Computed values

r2SCAN+rVV10 run on LaRuSiO5 (space group Pbam) finished: volume = 11.5 Å³/atom
r2SCAN+rVV10 run on Hg2SnSe2 (space group R-3m), no spin finished: volume = 24.9 Å³/atom
r2SCAN run on Cr7Ge (space group C2/m) finished: volume = 13.4 Å³/atom
r2SCAN run on CaMgFeTe3 (space group Pmc2_1) finished: volume = 31.5 Å³/atom
r2SCAN+U run on CsCuF4 (space group I4/mcm) finished: volume = 19.6 Å³/atom
r2SCAN run on La7B (space group R-3m) finished: volume = 36.0 Å³/atom
r2SCAN run on Hf2Ta4W6Si (space group R-3m) finished: volume = 17.5 Å³/atom
r2SCAN+rVV10 run on LaSnTaO6 (space group P4/mmm) finished: volume = 14.1 Å³/atom
r2SCAN run on Hf2Mo (space group C2/m) finished: volume = 19.6 Å³/atom
r2SCAN run on Sr5GeAs2 (space group Cmc21), no spin finished: volume = 32.8 Å³/atom
r2SCAN run on FeAlGe2 (space group Cmce) finished: volume = 15.4 Å³/atom
r2SCAN run on Zn2Au2O3 (space group P2/c) finished: volume = 13.4 Å³/atom